Simulation summary

- F-covered α-cristobalite SiO2(101), 4.9 F per nm², ligand transfer F* + SiCl2(CH3)2 → Cl* + SiFCl(CH3)2, which hands Cl to a top Si atom (originally bonded to 3 O and 1 F), 1.63 nm² cell: ωB97M-V//r²SCAN+rVV10 with a CCSD(T) cluster correction (remark: not checked against measurements) adsorption energy before reaction (negative if bound) -0.42 eV, reaction energy (from the separated reactants to the separated products) 0.08 eV, reaction energy (from the separated reactants to the adsorbed products, before desorption) -0.24 eV, desorption energy of the gaseous product 0.33 eV
- bare amorphous HfO2, ligand transfer O* + SiF4 → O-SiF3* + F*, which hands F to a top Hf atom (originally bonded to 5 O), 1.19 nm² cell: rev-vdW-DF2//r²SCAN+rVV10 (remark: not checked against measurements; a ligand has nearly transferred in the adsorbed state; one patch of a glass that a learned potential made) adsorption energy before reaction (negative if bound) -2.02 eV
- NH2- and H-covered AlN(10-10), each outermost Al bearing one NH2 and each outermost N one H, reaction N-H* + MgCp2 → N-Mg(C5H5)* + CpH (first ligand exchange), 0.93 nm² cell: ωB97M-V//r²SCAN+rVV10 (remark: not checked against measurements) adsorption energy before reaction (negative if bound) -1.18 eV, reaction energy (from the separated reactants to the separated products) 0.11 eV, reaction energy (from the separated reactants to the separated products, at the best site found) -0.32 eV, reaction energy (from the separated reactants to the adsorbed products, before desorption) -0.38 eV, desorption energy of the gaseous product 0.49 eV
- Ge(100)-(2×1) with H-Ge-Ge-H surface dimers, reaction Ge-H* + SiMe3(NMe2) → Ge-SiMe3* + HNMe2 (ligand exchange on a hydrogen-ended surface), 1.28 nm² cell: ωB97M-V//r²SCAN+rVV10 (remark: not checked against measurements) adsorption energy before reaction (negative if bound) -0.52 eV, reaction energy (from the separated reactants to the separated products) -0.10 eV, reaction energy (from the separated reactants to the adsorbed products, before desorption) -0.44 eV, desorption energy of the gaseous product 0.35 eV
- HfF4 (100), ligand transfer F* + Si(CH3)4 → CH3* + SiF(CH3)3, which hands CH3 to a top Hf atom (originally bonded to 6 F), 1.52 nm² cell: r²SCAN+rVV10 (remark: not checked against measurements) adsorption energy before reaction (negative if bound) -0.59 eV, reaction energy (from the separated reactants to the separated products) 0.65 eV, reaction energy (from the separated reactants to the adsorbed products, before desorption) -0.37 eV, desorption energy of the gaseous product 1.02 eV
- Si(100)-(2×1) passivated with one H per dimer atom (two per dimer), etch step (*O)(*Si)(*SiH)SiH + HCl(g) → (*O)(*Si)SiHCl + *SiH2 (HCl breaking the Si-Si dimer bond; O inserted in one of its back bonds), 1.18 nm² cell: ωB97M-V//r²SCAN+rVV10 with a CCSD(T) cluster correction (remark: not checked against measurements) adsorption energy before reaction (negative if bound) -0.29 eV, reaction energy (from the separated reactants to the product) -1.31 eV
- β-Si3N4(0001) with NH2 and NH coverages of 6.0 and 6.0 nm⁻², etch step (*N)2(*NH)Si(OCH3) + HF(g) → (*N)2(*NH)SiF + CH3OH(g) (HF replacing OCH3), 1.50 nm² cell: r²SCAN+rVV10 (remark: not checked against measurements) adsorption energy before reaction (negative if bound) -0.72 eV, reaction energy (from the separated reactants to the separated products) -0.49 eV, reaction energy (from the separated reactants to the adsorbed products, before desorption) -0.96 eV, desorption energy of the gaseous product 0.47 eV
- (2×1) phase of H-covered Si(001), reaction GeH2(g) + H* → GeH3* (insertion in a surface bond) at a surface Ge atom next to Si, 2.36 nm² cell: rev-vdW-DF2//r²SCAN+rVV10 (remark: not checked against measurements) adsorption energy before reaction (negative if bound) -0.99 eV, reaction energy (from the separated reactants to the product) -2.12 eV
- hydroxylated rutile SnO2(110) with 4.7 terminal OH and 4.7 bridging OH per nm², reaction O-H* + GaEt3 → O-GaEt2* + C2H6 (first ligand exchange), 1.29 nm² cell: rev-vdW-DF2//r²SCAN+rVV10 (remark: not checked against measurements; sensitive to the slab's thickness) adsorption energy before reaction (negative if bound) -0.84 eV
- Ge0.875Sn0.125(001)-(2×1) with H background coverage around the reaction site, fully strained to Ge (−1.9%), reaction SiHCl3(g) → SiHCl2* + Cl* (dissociative adsorption) at the two atoms of one dimer (bare Ge and bare Ge), 2.56 nm² cell: r²SCAN+rVV10 (remark: not checked against measurements; one random arrangement of the alloy) adsorption energy before reaction (negative if bound) -0.39 eV, reaction energy (from the separated reactants to the product) -1.52 eV
- hydrogen-passivated silicon (001) 2×1 surface with one buried C atom just under the reaction site, reaction SiCl2(g) + H* → SiHCl2* (insertion in a surface bond) at a surface Si atom, 2.36 nm² cell: r²SCAN+rVV10 (remark: not checked against measurements) adsorption energy before reaction (negative if bound) -0.57 eV, reaction energy (from the separated reactants to the product) -1.94 eV
- InF3 (01-12), ligand transfer F* + SiCl4 → Cl* + SiFCl3, which hands Cl to a top In atom (originally bonded to 6 F), 1.17 nm² cell: rev-vdW-DF2//r²SCAN+rVV10 (remark: not checked against measurements) adsorption energy before reaction (negative if bound) -0.34 eV, reaction energy (from the separated reactants to the separated products) -0.83 eV, reaction energy (from the separated reactants to the adsorbed products, before desorption) -0.91 eV, desorption energy of the gaseous product 0.08 eV
- clean GaAs(001)-β2(2×4), reaction SiH4(g) → SiH3* + H* (dissociative adsorption; SiH3 goes to the As atom and H to the Ga atom) at a threefold atom at the trench's edge and the dimer atom that it bears (bare Ga and bare As), 2.55 nm² cell: ωB97M-V//r²SCAN+rVV10 (remark: not checked against measurements) adsorption energy before reaction (negative if bound) -0.39 eV, reaction energy (from the separated reactants to the product) -0.77 eV
- H-terminated Ge(111), reaction Cl(g) + H* → HCl(g) (abstraction by a radical) at a surface Ge atom, 1.25 nm² cell: r²SCAN+rVV10 (remark: not checked against measurements) adsorption energy before reaction (negative if bound) -1.62 eV, reaction energy (from the separated reactants to the separated products) -1.40 eV, reaction energy (from the separated reactants to the adsorbed products, before desorption) -1.66 eV, desorption energy of the gaseous product 0.26 eV
- bare GaN(10-10), etch step CHF3(g) → CF2 (near the surface, with no covalent bond to it) + F (on 1 Ga) + H (on 1 N) (CHF3 breaking its C-F bond), 0.99 nm² cell: rev-vdW-DF2//r²SCAN+rVV10 (remark: not checked against measurements) adsorption energy before reaction (negative if bound) -0.43 eV, reaction energy (from the separated reactants to the product) -0.06 eV
- clean (010) facet of NiSi (space group No. 62, Pnma setting, b shortest), etch step CH3Cl(g) → CH3 (on 1 Si) + Cl (on 1 Si) (CH3Cl breaking its C-Cl bond), 1.13 nm² cell: rev-vdW-DF2//r²SCAN+rVV10 (remark: not checked against measurements; the surface is metastable, as it has a lower form) adsorption energy before reaction (negative if bound) -0.46 eV, reaction energy (from the separated reactants to the product) -2.68 eV
- clean Co(0001), etch step HCl(g) → Cl (on 3 Co) + H (on 3 Co) (HCl breaking its H-Cl bond), 0.84 nm² cell: rev-vdW-DF2//r²SCAN+rVV10 (remark: not checked against measurements) adsorption energy before reaction (negative if bound) -0.21 eV, reaction energy (from the separated reactants to the product) -1.93 eV
- bare Ir(111), reaction MoF6 → MoF5* + F* (dissociative adsorption), 1.02 nm² cell: RPBE//r²SCAN+rVV10 (remark: not checked against measurements) adsorption energy before reaction (negative if bound) 0.52 eV, reaction energy (from the separated reactants to the product, at the best site found) 0.96 eV
- clean Cu(111), etch step HBr(g) → Br (on 3 Cu) + H (on 3 Cu) (HBr breaking its H-Br bond), 0.88 nm² cell: RPBE//r²SCAN+rVV10 (remark: not checked against measurements) adsorption energy before reaction (negative if bound) 0.18 eV, reaction energy (from the separated reactants to the product) -0.92 eV